Relaxed structures from a DFT study of CH3CH2O adsorbed on Ru(0001) precovered with 1.3 dmpd per nm²

They can include metastable forms and reference structures, such as a clean host or a free molecule. Learned potentials proposed many of the starting structures, and made any amorphous part.

A slab (C16H27ORu100), relaxed in rev-vdW-DF2 with the first 50 atoms held:
144
Lattice="13.5531 0 0 -6.7765 11.7373 0 0 0 25" pbc="T T F"
Ru 0 1.565 6
Ru 2.711 1.565 6
Ru 5.421 1.565 6
Ru 8.132 1.565 6
Ru 10.842 1.565 6
Ru -1.355 3.912 6
Ru 1.355 3.912 6
Ru 4.066 3.912 6
Ru 6.777 3.912 6
Ru 9.487 3.912 6
Ru -2.711 6.26 6
Ru 0 6.26 6
Ru 2.711 6.26 6
Ru 5.421 6.26 6
Ru 8.132 6.26 6
Ru -4.066 8.607 6
Ru -1.355 8.607 6
Ru 1.355 8.607 6
Ru 4.066 8.607 6
Ru 6.776 8.607 6
Ru -5.421 10.955 6
Ru -2.711 10.955 6
Ru 0 10.955 6
Ru 2.711 10.955 6
Ru 5.421 10.955 6
Ru 1.355 0.782 8.138
Ru 4.066 0.782 8.138
Ru 6.777 0.782 8.138
Ru 9.487 0.782 8.138
Ru 12.198 0.782 8.138
Ru 0 3.13 8.138
Ru 2.711 3.13 8.138
Ru 5.421 3.13 8.138
Ru 8.132 3.13 8.138
Ru 10.843 3.13 8.138
Ru -1.355 5.477 8.138
Ru 1.355 5.477 8.138
Ru 4.066 5.477 8.138
Ru 6.777 5.477 8.138
Ru 9.487 5.477 8.138
Ru -2.711 7.825 8.138
Ru 0 7.825 8.138
Ru 2.711 7.825 8.138
Ru 5.421 7.825 8.138
Ru 8.132 7.825 8.138
Ru -4.066 10.172 8.138
Ru -1.355 10.172 8.138
Ru 1.355 10.172 8.138
Ru 4.066 10.172 8.138
Ru 6.777 10.172 8.138
Ru 1.351 3.915 10.241
Ru 8.138 6.263 10.229
Ru 4.065 8.611 10.248
Ru -0.012 1.572 10.292
Ru 2.712 1.573 10.282
Ru 5.425 1.558 10.281
Ru 8.132 1.559 10.292
Ru 10.836 1.564 10.274
Ru -1.358 3.905 10.279
Ru 4.065 3.899 10.275
Ru 6.77 3.917 10.276
Ru 9.483 3.914 10.277
Ru -2.715 6.26 10.279
Ru 0.004 6.261 10.28
Ru 2.703 6.264 10.289
Ru 5.435 6.257 10.263
Ru -4.057 8.614 10.276
Ru -1.354 8.604 10.277
Ru 1.352 8.612 10.27
Ru 6.767 8.601 10.274
Ru -5.431 10.949 10.276
Ru -2.71 10.947 10.267
Ru -0.002 10.962 10.252
Ru 2.715 10.961 10.278
Ru 5.411 10.955 10.277
Ru 1.318 0.751 12.337
Ru 9.496 0.79 12.343
Ru 12.197 0.783 12.339
Ru 5.413 3.132 12.327
Ru 8.124 3.099 12.33
Ru 10.839 3.12 12.339
Ru -1.409 5.501 12.32
Ru 4.084 5.455 12.334
Ru -2.709 7.795 12.326
Ru 8.149 7.843 12.34
Ru -4.111 10.164 12.346
Ru 1.35 10.182 12.344
Ru 6.771 10.19 12.324
Ru 4.041 0.795 12.411
Ru 6.804 0.821 12.354
Ru -0.016 3.134 12.364
Ru 2.706 3.166 12.352
Ru 6.786 5.449 12.427
Ru 1.345 5.48 12.355
Ru 9.515 5.456 12.354
Ru 0.024 7.799 12.354
Ru 2.697 7.814 12.351
Ru -1.356 10.114 12.444
Ru 4.056 10.215 12.36
Ru 5.406 7.86 12.478
O 1.307 3.937 13.863
C 7.937 6.339 14.116
C 4.032 8.598 14.102
C 0.033 9.451 14.129
C -3.889 11.688 14.153
H 8.074 7.47 14.256
H 3.091 7.989 14.338
H -4.016 10.568 14.301
C 5.429 6.584 14.372
H 0.954 10.088 14.351
C -1.377 11.47 14.357
H 6.337 0.329 14.508
C 4.178 0.516 14.537
C 6.653 5.789 14.544
H 4.493 5.981 14.515
H 0.202 8.426 14.532
H 3.872 9.65 14.46
H 2.005 0.454 14.599
H 8.824 5.837 14.558
C 5.287 8.01 14.589
C -1.239 10.043 14.564
H -2.209 8.205 15.161
H 6.236 9.858 15.184
H 3.471 2.435 15.252
H 7.42 3.919 15.324
C 1.211 4.005 15.297
H 0.01 5.801 15.341
H 5.223 2.166 15.421
H -0.932 4.286 15.351
C 4.238 1.684 15.483
H 5.656 4.135 15.483
C 6.624 4.652 15.528
C 6.131 8.819 15.54
C -2.078 9.239 15.526
H 1.183 2.967 15.673
H 2.136 4.489 15.662
C -0.02 4.772 15.732
H 7.134 8.4 15.687
H -3.07 9.668 15.706
H 4.095 1.339 16.526
H 5.636 8.847 16.528
H -1.558 9.19 16.501
H 6.755 5.035 16.559
H -0.069 4.809 16.832

A slab (C16H27ORu100), relaxed in rev-vdW-DF2 with the first 50 atoms held:
144
Lattice="13.5531 0 0 -6.7765 11.7373 0 0 0 25" pbc="T T F"
Ru 0 1.565 6
Ru 2.711 1.565 6
Ru 5.421 1.565 6
Ru 8.132 1.565 6
Ru 10.842 1.565 6
Ru -1.355 3.912 6
Ru 1.355 3.912 6
Ru 4.066 3.912 6
Ru 6.777 3.912 6
Ru 9.487 3.912 6
Ru -2.711 6.26 6
Ru 0 6.26 6
Ru 2.711 6.26 6
Ru 5.421 6.26 6
Ru 8.132 6.26 6
Ru -4.066 8.607 6
Ru -1.355 8.607 6
Ru 1.355 8.607 6
Ru 4.066 8.607 6
Ru 6.776 8.607 6
Ru -5.421 10.955 6
Ru -2.711 10.955 6
Ru 0 10.955 6
Ru 2.711 10.955 6
Ru 5.421 10.955 6
Ru 1.355 0.782 8.138
Ru 4.066 0.782 8.138
Ru 6.777 0.782 8.138
Ru 9.487 0.782 8.138
Ru 12.198 0.782 8.138
Ru 0 3.13 8.138
Ru 2.711 3.13 8.138
Ru 5.421 3.13 8.138
Ru 8.132 3.13 8.138
Ru 10.843 3.13 8.138
Ru -1.355 5.477 8.138
Ru 1.355 5.477 8.138
Ru 4.066 5.477 8.138
Ru 6.777 5.477 8.138
Ru 9.487 5.477 8.138
Ru -2.711 7.825 8.138
Ru 0 7.825 8.138
Ru 2.711 7.825 8.138
Ru 5.421 7.825 8.138
Ru 8.132 7.825 8.138
Ru -4.066 10.172 8.138
Ru -1.355 10.172 8.138
Ru 1.355 10.172 8.138
Ru 4.066 10.172 8.138
Ru 6.777 10.172 8.138
Ru 4.071 3.922 10.232
Ru -2.705 10.953 10.247
Ru -0.008 1.566 10.266
Ru 2.713 1.573 10.268
Ru 5.41 1.558 10.274
Ru 8.125 1.558 10.274
Ru 10.844 1.561 10.27
Ru -1.363 3.916 10.279
Ru 1.358 3.904 10.276
Ru 6.785 3.916 10.274
Ru 9.483 3.913 10.267
Ru -2.701 6.252 10.251
Ru -0.003 6.261 10.291
Ru 2.714 6.254 10.274
Ru 5.41 6.263 10.29
Ru 8.126 6.262 10.277
Ru -4.065 8.607 10.271
Ru -1.344 8.607 10.277
Ru 1.358 8.604 10.277
Ru 4.065 8.598 10.274
Ru 6.768 8.608 10.256
Ru -0.008 10.948 10.275
Ru -5.427 10.96 10.291
Ru 2.709 10.953 10.283
Ru 5.428 10.957 10.277
Ru 1.297 0.792 12.347
Ru 6.794 0.765 12.322
Ru 12.236 0.773 12.335
Ru -0.001 3.122 12.326
Ru 5.446 3.134 12.338
Ru 8.094 3.102 12.344
Ru 1.325 5.483 12.332
Ru 6.761 5.466 12.317
Ru -2.704 7.811 12.342
Ru 0.025 7.83 12.34
Ru 2.695 7.817 12.339
Ru 8.162 7.838 12.321
Ru -4.064 10.168 12.342
Ru 1.352 10.171 12.339
Ru 4.025 10.19 12.315
Ru 9.476 0.748 12.354
Ru 2.694 3.146 12.428
Ru 10.844 3.087 12.416
Ru -1.302 5.473 12.351
Ru 4.057 5.507 12.359
Ru 9.443 5.492 12.437
Ru 5.428 7.847 12.377
Ru -1.329 10.136 12.362
Ru 6.744 10.139 12.377
Ru 4.096 0.749 12.478
C 9.52 2.513 14.143
C 4.038 3.713 14.111
C -3.995 7.036 14.141
O 6.24 8.913 14.052
C -2.742 10.943 14.106
H 8.486 2.966 14.285
H 5.085 3.268 14.253
H -3.743 10.438 14.336
C 2.993 1.422 14.384
C 10.597 4.793 14.364
H -2.977 7.499 14.358
H 2.007 0.915 14.537
C 2.921 2.879 14.549
C 10.655 3.34 14.541
H 4.046 4.737 14.545
H -1.971 5.3 14.519
H -1.914 10.275 14.464
C 4.16 0.587 14.589
H 9.511 1.496 14.589
C 9.432 5.632 14.559
H 8.768 7.693 14.564
H 4.572 9.934 14.803
H 7.348 5.714 15.131
H 6.241 0.486 15.168
C 5.449 9.351 15.164
H 11.908 1.725 15.259
H 1.685 4.486 15.318
H -0.938 3.356 15.415
H 4.349 7.507 15.366
C 5.289 0.911 15.533
H 0.994 2.849 15.498
C 11.682 2.78 15.485
C 1.925 3.432 15.532
C 8.303 5.306 15.507
H 5.427 1.988 15.686
H 8.174 4.232 15.683
H 6.075 10.038 15.764
C 4.988 8.161 15.982
H 5.85 7.576 16.338
H 5.074 0.46 16.519
H 11.319 2.845 16.529
H 8.509 5.779 16.486
H 2.325 3.364 16.562
H 4.407 8.499 16.855

A slab (C16H27ORu100), relaxed in rev-vdW-DF2 with the first 50 atoms held:
144
Lattice="13.5531 0 0 -6.7765 11.7373 0 0 0 25" pbc="T T F"
Ru 0 1.565 6
Ru 2.711 1.565 6
Ru 5.421 1.565 6
Ru 8.132 1.565 6
Ru 10.842 1.565 6
Ru -1.355 3.912 6
Ru 1.355 3.912 6
Ru 4.066 3.912 6
Ru 6.777 3.912 6
Ru 9.487 3.912 6
Ru -2.711 6.26 6
Ru 0 6.26 6
Ru 2.711 6.26 6
Ru 5.421 6.26 6
Ru 8.132 6.26 6
Ru -4.066 8.607 6
Ru -1.355 8.607 6
Ru 1.355 8.607 6
Ru 4.066 8.607 6
Ru 6.776 8.607 6
Ru -5.421 10.955 6
Ru -2.711 10.955 6
Ru 0 10.955 6
Ru 2.711 10.955 6
Ru 5.421 10.955 6
Ru 1.355 0.782 8.138
Ru 4.066 0.782 8.138
Ru 6.777 0.782 8.138
Ru 9.487 0.782 8.138
Ru 12.198 0.782 8.138
Ru 0 3.13 8.138
Ru 2.711 3.13 8.138
Ru 5.421 3.13 8.138
Ru 8.132 3.13 8.138
Ru 10.843 3.13 8.138
Ru -1.355 5.477 8.138
Ru 1.355 5.477 8.138
Ru 4.066 5.477 8.138
Ru 6.777 5.477 8.138
Ru 9.487 5.477 8.138
Ru -2.711 7.825 8.138
Ru 0 7.825 8.138
Ru 2.711 7.825 8.138
Ru 5.421 7.825 8.138
Ru 8.132 7.825 8.138
Ru -4.066 10.172 8.138
Ru -1.355 10.172 8.138
Ru 1.355 10.172 8.138
Ru 4.066 10.172 8.138
Ru 6.777 10.172 8.138
Ru -2.705 6.256 10.25
Ru -2.706 10.962 10.23
Ru -0.003 1.565 10.29
Ru 2.715 1.56 10.276
Ru 5.417 1.565 10.293
Ru 8.128 1.567 10.279
Ru 10.85 1.558 10.252
Ru -1.346 3.912 10.277
Ru 1.358 3.912 10.276
Ru 4.059 3.91 10.263
Ru 6.776 3.909 10.264
Ru 9.486 3.913 10.274
Ru -0.007 6.249 10.279
Ru 2.708 6.256 10.287
Ru 5.419 6.261 10.268
Ru 8.134 6.26 10.296
Ru -4.062 8.617 10.266
Ru -1.367 8.601 10.275
Ru 1.35 8.602 10.277
Ru 4.067 8.602 10.267
Ru 6.769 8.606 10.266
Ru -5.418 10.946 10.272
Ru 0.012 10.958 10.278
Ru 2.706 10.956 10.266
Ru 5.414 10.959 10.278
Ru 1.327 0.789 12.331
Ru 6.752 0.793 12.324
Ru 0.022 3.131 12.341
Ru 2.674 3.106 12.335
Ru 8.16 3.142 12.349
Ru 10.845 3.116 12.342
Ru 1.355 5.476 12.337
Ru 0.019 7.807 12.323
Ru 2.698 7.789 12.346
Ru 5.464 7.843 12.328
Ru 8.08 7.839 12.343
Ru 1.326 10.133 12.346
Ru -1.327 10.175 12.341
Ru 6.776 10.16 12.323
Ru 4.057 0.805 12.359
Ru 9.438 0.798 12.436
Ru 12.251 0.778 12.35
Ru 5.411 3.129 12.358
Ru -1.319 5.44 12.364
Ru 4.084 5.46 12.354
Ru 6.757 5.468 12.354
Ru 9.472 5.47 12.353
Ru 4.072 10.132 12.42
Ru -4.082 10.188 12.43
Ru -2.678 7.791 12.477
O 5.382 4.711 13.885
C 9.559 2.328 14.131
C -2.733 6.243 14.099
C 2.743 9.553 14.147
C -2.736 10.749 14.114
H 9.821 5.734 14.337
H 1.71 10.01 14.291
H -1.688 10.303 14.255
C 10.607 0.09 14.364
H 10.569 2.806 14.355
C -3.778 8.457 14.384
H 11.593 0.597 14.519
H 8.76 2.982 14.546
H -1.901 5.576 14.452
H 8.791 7.948 14.538
C -3.853 9.913 14.549
C 3.883 10.376 14.543
H 4.049 0.035 14.551
C 9.439 0.924 14.558
C -2.609 7.623 14.586
H 2.73 8.536 14.59
H 7.344 0.915 15.11
H -0.53 7.517 15.167
C 5.26 4.823 15.309
H 5.13 8.757 15.261
H -5.09 11.517 15.322
H 5.844 10.384 15.418
C 8.32 0.589 15.514
H 5.151 5.896 15.549
C -1.48 7.946 15.531
C 4.908 9.813 15.488
H 7.771 9.881 15.491
C -4.851 10.463 15.532
H 4.331 4.304 15.604
H 6.568 3.162 15.745
H 7.386 4.752 15.684
H -1.338 9.023 15.68
H 1.478 11.257 15.745
C 6.47 4.228 15.999
H 8.487 1.124 16.466
H -1.697 7.5 16.519
H 4.546 9.88 16.532
H -4.453 10.391 16.562
H 6.368 4.321 17.091
